{"compound": "ZnTe", "space_group": "F-43m", "system": "Er on Zn's site", "method": "DD-RSH-CAM", "d_min(Er–Te), q = -1 [Å]": 2.85, "Er dopant offset from the lattice site at q = -1 [Å]": 0.34}